Simulation summary

| crystal | space group | system | functional | remark | result |
|---|---|---|---|---|---|
| MoPtNi4 | F-43m | neutral Pt vacancy, 24-atom cell | r²SCAN+rVV10 | - | DOS within ~0.4 eV of EF 0.973 states/eV per atom |
| CdCoC₂O₆ | R3̄ | - | BEEF-vdW | - | largest atomic spin magnetic moment 2.640 μB |
| Ba₂ZnO₃ | C2/c | Mn substitutional on Zn, 1/4 substitution | HSE06 | - | theoretical widest gap in the density of states around EF 3.225 eV; theoretical electronic gap between occupied and empty levels 3.225 eV; total spin moment per cell 5 μB |
| SrCu₄As₂ | P4₂/mnm | Mg substitutional on Cu, 1/16 substitution | r²SCAN-L | - | DOS within ~0.4 eV of EF 0.233 states/eV per atom |
| SnGe₄Se₂Te₃ (112̄0) surface | R3m | film 8.3 angstroms in thickness | r2SCAN | - | surface energy σ 0.22 J/m² |
| NbC | Amm2 | - | SOGGA | - | DOS within ~0.4 eV of EF 0.747 states/eV per atom |
| Pd₆Ge₂S | P31m | neutral Pd vacancy (4-fold site), 27-site supercell, all Δμ = 0 relative to the elemental phases | vdW-DF-cx | doubtful: it includes the strain energy of another functional's geometry | E_f 0.96 eV |
| Cs₂SrSn₂S₄ | C2/m | - | LAK | doubtful: it includes the strain energy of another functional's geometry | ΔEf -1.30 eV per atom |